| crystal | space group | case | method | computed band gap [eV] |
|---|---|---|---|---|
| NaCuC₂ | #123 | -0.5% uniaxial strain along [100] | HSE06 | 2.01 |
| ordered Mg₀.₄Zn₀.₆S₀.₈Se₀.₂ | #160 | on the lattice of Mg2Cd3S4Se | N12-SX | 2.42 |
| Pt10InSn | C2/m | - | r2SCAN-L | 0.00 |
| ordered Sn₀.₅Ge₀.₂₅Si₀.₂₅ | #5 | +1.2% uniaxial strain along [100] | HSEsol | 0.30 |
| Cs₂Rb₄OTe₂ | #12 | - | LDA (VWN) | 1.28 |
| ordered GeS₀.₆Se₀.₄ | #166 | - | r²SCAN | 0.00 |
| HgCd3O4 | Pmmm | -1.5% uniaxial strain along [010] | HSE06 | 0.00 |
| YTiZr | #156 | on the lattice of YScZr | PBEsol+DMFT | 0.00 |
| In3AlAsP3 | Pmm2 | - | HISS | 2.20 |
| Mg₅O₂Te₃ | #119 | - | HSE06 | 2.03 |
| Ba₂ScO₃ | #71 | - | PBEsol | 0.00 |
| CdHfN₂ | #122 | on the lattice of ZnHfN2 | HSE06 | 2.82 |